* gaseous AlMe2(OSiMe3), name: dimethyl(trimethylsiloxo)aluminium: PBE0-D3(BJ)//ωB97X-D3(BJ) (remark: not checked against measurements) vertical ionization energy 9.11 eV, first adiabatic ionization energy 8.76 eV
* gaseous CH2F, name: fluoromethyl radical: B2GP-PLYP-D3(BJ)//ωB97X-D3(BJ) (remark: not checked against measurements) vertical ionization energy 9.50 eV, vertical detachment energy of the anion 0.92 eV
* gaseous SbO(OH)2, name: dihydroxooxoantimony: CCSD(T)//ωB97X-D3(BJ) (remark: not checked against measurements) vertical ionization energy 10.58 eV, IP_ad (cation rearranges during geometry optimization) 9.24 eV, vertical electron affinity 3.10 eV, EA_adiab 3.50 eV, vertical detachment energy of the anion 3.79 eV
* gaseous MoOCl(OEt), name: chloro(ethoxo)oxomolybdenum: r²SCAN-D4//ωB97X-D3(BJ) (remark: not checked against measurements) vertical ionization energy 8.15 eV, first adiabatic ionization energy 7.82 eV, vertical electron affinity 1.19 eV, EA_adiab 1.35 eV, vertical detachment energy of the anion 1.46 eV
* gaseous InH3(PMe3), name: trihydrido(trimethylphosphine)indium: B2GP-PLYP-D3(BJ)//ωB97X-D3(BJ) (remark: not checked against measurements) vertical ionization energy 9.14 eV, adiabatic ionisation energy (cation relaxes to weakly associated fragments) 6.72 eV
* gaseous ReO2, name: rhenium dioxide: r²SCAN-D4//ωB97X-D3(BJ) vertical ionization energy 9.80 eV
* gaseous Te(CF3), name: (trifluoromethyl)tellurium: B2GP-PLYP-D3(BJ)//ωB97X-D3(BJ) (remark: not checked against measurements) vertical ionization energy 9.37 eV, first adiabatic ionization energy 9.20 eV, vertical electron affinity 2.46 eV, EA_adiab 2.57 eV, vertical detachment energy of the anion 2.68 eV
* gaseous GaH(NH2), name: amidohydridogallium: PBE0-D3(BJ)//ωB97X-D3(BJ) (remark: not checked against measurements) vertical ionization energy 8.03 eV, first adiabatic ionization energy 6.81 eV, vertical electron affinity 0.69 eV, EA_adiab 1.12 eV, vertical detachment energy of the anion 1.45 eV